| formula | space group | theory | remark | energy of mixing ΔE_mix (reference states: Na2CuPS4 and Li2CuPS4, both in space group I-4) [meV atom⁻¹] |
|---|---|---|---|---|
| NaLiCuPS4 | I-4 | LDA | doubtful: the cell and its end members may not have kept one structure | -12.68 |